The (001) surface of DyBi2O4I (space group P4/mmm) was studied in r2SCAN, where its surface energy per unit area equals 0.26 J m-2.

Within r2SCAN, a Ta2Ru4ZnSn(112) slab (space group P4/mmm) is found to have a surface energy per unit area of 2.46 J m-2.

Within r2SCAN+rVV10, an ordered Ag4Br0.5Cl0.5(001) slab (space group Amm2) is found to have a surface energy per unit area of 0.16 J m-2.

Within r2SCAN+rVV10, a SbB3N3(0001) slab (space group P3) is found to have a surface energy per unit area of 0.12 J m-2.

The (100) surface of GeSiO4 (space group Cmmm) was studied in r2SCAN, where its surface energy per unit area equals 1.38 J m-2.

Within r2SCAN+rVV10, a ZnGaAl2(100) slab (space group P4/mmm) is found to have a surface energy per unit area of 0.97 J m-2.

A (001) slab of Ba4Bi2Cd2O10(O2) (space group P1) was studied in r2SCAN (remark: may be polar), where its surface energy per unit area equals 0.53 J m-2.

Within r2SCAN, the (100) surface of SrCaSn2O6 (space group Pmc21) is found to have a surface energy per unit area of 1.34 J m-2.

Within r2SCAN+U, a Nb2VO4(010) slab (space group Pnnm) is found to have a surface energy per unit area of 1.44 J m-2.

The (-111) surface of LiMoOBr2F3 (space group P-1) was studied in r2SCAN+rVV10 (remark: perhaps lowered by a distortion), where its surface energy per unit area equals 0.10 J m-2.

Within r2SCAN, a Na3BSe3(0001) slab (space group P6_3/m) is found to have a surface energy per unit area of 0.21 J m-2.

Within r2SCAN, the (11-2) surface of Zr5Mo (space group C2/m) is found to have a surface energy per unit area of 1.70 J m-2.

The (100) surface of MnGeO4 (space group Cmmm) was studied in r2SCAN+U, where its surface energy per unit area equals 1.28 J m-2.

Within r2SCAN, an Ir3In3Ge4(111) slab (space group Im-3m) is found to have a surface energy per unit area of 0.97 J m-2.

Within r2SCAN, the (2-1-12) surface of Li5Ag4Sb3 (space group P31m) (remark: perhaps lowered by a distortion) is found to have a surface energy per unit area of 0.58 J m-2.

a Ni2Ge(30-32) slab (space group P-62m) (non-spin-polarized) was studied in r2SCAN, where its surface energy per unit area equals 1.59 J m-2.

a NaTa2CN2(01-13) slab (space group P-3m1) was studied in r2SCAN, where its surface energy per unit area equals 1.21 J m-2.

Within r2SCAN, a Ti3Si(0001) slab (space group P6_3/mmc) is found to have a surface energy per unit area of 2.07 J m-2.

Within r2SCAN, a TaMoNiBe3(0001) slab (space group R3m) (non-spin-polarized) is found to have a surface energy per unit area of 2.71 J m-2.

Within r2SCAN, a CaCl2(110) slab (space group Fm-3m) is found to have a surface energy per unit area of 0.28 J m-2.

Within r2SCAN, a CuB3S4(010) slab (space group C2/m) is found to have a surface energy per unit area of 0.72 J m-2.

Within r2SCAN, a Li2CuSb(101) slab (space group P4/nmm) is found to have a surface energy per unit area of 0.47 J m-2.

The (001) surface of CsNb3Se3 (space group P21/m) was studied in r2SCAN, where its surface energy per unit area equals 0.15 J m-2.

Within r2SCAN+rVV10, a CuCdBS3(110) slab (space group Cc) (remark: may be polar) is found to have a surface energy per unit area of 0.67 J m-2.

Within r2SCAN+rVV10, a Rb2SnBr2F2(201) slab (space group Pnma) is found to have a surface energy per unit area of 0.20 J m-2.

The (210) surface of UB12 (space group Fm-3m) was studied in r2SCAN, where its surface energy per unit area equals 3.16 J m-2.

Within r2SCAN, a Sc2B2Se(01-18) slab (space group R-3m) is found to have a surface energy per unit area of 1.18 J m-2.

a NF3(30-31) slab (space group P6_3mc) was studied in r2SCAN+rVV10, where its surface energy per unit area equals 0.08 J m-2.

Within r2SCAN, a La2WO6(0001) slab (space group P31c) (remark: perhaps lowered by a distortion) is found to have a surface energy per unit area of 1.96 J m-2.

a TaWReBe(211) slab (space group F-43m) was studied in r2SCAN, where its surface energy per unit area equals 2.16 J m-2.

Within r2SCAN, a HgGaAlSiAs4(110) slab (space group I-4) (remark: may be polar) is found to have a surface energy per unit area of 0.67 J m-2.

Within r2SCAN+rVV10, the (11-26) surface of MgGeTe2 (space group R-3m) is found to have a surface energy per unit area of 0.45 J m-2.